Calculated properties

DFT (PBEsol) gives rock-salt TiN (space group Fm-3m) (+3.6% uniaxial strain along [001]) an ab-plane ρ × λ of 5.868 10⁻¹⁶ Ω m², a c-axis resistivity–mean free path product of 6.218 10⁻¹⁶ Ω m², an E(ε) − E(0) of 20.57 meV per atom and a uniaxial stress σ (positive in tension) of 17.76 GPa.
DFT (PBEsol) predicts that trigonal WMoCAl (space group P3m1) (using the WMoCSi cell parameters) has an ab-plane ρ × λ of 9.679 10⁻¹⁶ Ω m² and a c-axis resistivity–mean free path product of 20.35 10⁻¹⁶ Ω m².